At the DFT (r2SCAN) level, LaCoNi2Ga4 in R-3m shows an atomic volume of 16.0 A^3/atom.
At the DFT (r2SCAN) level, Rh3Pb2S2 in R-3m shows a σ_abs/V for a small spherical nanoparticle in water at λ = 400–700 nm of 14 μm²/μm³ and a σ_abs/V for a small spherical nanoparticle in water at λ = 700–1350 nm of 5.0 μm²/μm³.
At the DFT (r2SCAN) level, MnV4S8 in P63/mmc shows a bulk modulus B_0 of 59 GPa.
According to DFT (r2SCAN), Ag3BiS3 in R-3 has a heat of formation of -0.18 eV/atom.
According to DFT (r2SCAN), Ta3WMo in P-1 has a stiffness matrix element C44 of 70.8 GPa, a stiffness matrix element C55 of 76.2 GPa, a stiffness matrix element C66 of 74.7 GPa, a stiffness matrix element C14 of 1.8 GPa, a stiffness matrix element C15 of -6.9 GPa and a stiffness matrix element C16 of -4.8 GPa.
According to r²SCAN+rVV10, Na3Dy2AcTe6 in C2/m has a m_h* (3° from a) of 0.63 m0, a hole effective mass along [010] of 0.69 m0 and an effective mass of holes at 3° to the ab-plane normal of 1.2 m0.
According to DFT (r2SCAN), VCr3Al in Cm has a stiffness matrix element C44 of 106 GPa, a stiffness matrix element C55 of 105 GPa, a stiffness matrix element C66 of 108 GPa, a stiffness matrix element C15 of 15.3 GPa, a stiffness matrix element C25 of 0.3 GPa and a stiffness matrix element C35 of -9.9 GPa.
At the r²SCAN+rVV10 level, ZnSb2F8 in C2/m (remark: elastically unstable) shows a stiffness matrix element C46 of 12.1 GPa.
According to DFT (r2SCAN), Sr2NiZn2P3 in P63/mmc has a 3d orbital population per Ni atom (occupied states) of 9.0, an occupied Ni 3d band center relative to the Fermi level of -1.39 eV, a 3d orbital population per Zn atom (occupied states) of 10, an occupied Zn 3d band center relative to the Fermi level of -7.17 eV, a 3p orbital population per P atom (occupied states) of 4.7 and an occupied P 3p band center relative to the Fermi level of -2.72 eV.
At the DFT (r2SCAN) level, Zr5ZnAs3 in P63/mcm shows a N(E_F) of 0.39 per eV per atom.
At the DFT (r2SCAN) level, Ti2NbSi in Cmcm shows a N(E_F) of 0.66 per eV per atom.
According to DFT (r2SCAN), KLiMoO4·H2O in Pbca has a K-site V_zz of -0.64 ×10²¹ V/m², a η_Q(K) of 0.88, a K NQCC (absolute value) of 0.936 MHz, a highest-frequency K NQR line of 0.525 MHz, a Li-site V_zz of -0.052 ×10²¹ V/m² and a η_Q(Li) of 0.36.
According to DFT (r2SCAN), Ca2Ir3Ge in R-3m has a bare conduction-electron plasma energy E_p of 3.68 eV, a smallest principal Drude plasma energy ħω_p of 3.49 eV, a lowest volume plasmon energy E_p of 12.67 eV, a Q_LSP (−ε′/ε″) at 633 nm of 0.48, a solar absorptivity of the opaque material of 34 % and a visible transmittance T_vis at a film thickness of 10 nm of 22 %.
At the r²SCAN+rVV10 level, B2 potassium chloride shows an average partial charge on potassium by Bader partitioning of 0.85 e and an average partial charge on chlorine by Bader partitioning of -0.85 e.
At the DFT (r2SCAN) level, Na2ZrSe3 in C2/m shows a stiffness matrix element C11 of 83.7 GPa, a stiffness matrix element C12 of 23.5 GPa, a stiffness matrix element C13 of 19.5 GPa, a stiffness matrix element C22 of 83.9 GPa, a stiffness matrix element C23 of 20.1 GPa and a stiffness matrix element C33 of 62.9 GPa.
According to DFT (r2SCAN), Rb2KMnH6 in Fm-3m has a nearest-neighbour Mn–H distance of 1.67 Å, a nearest-neighbour K–H distance of 2.60 Å and a nearest-neighbour Rb–H distance of 3.06 Å.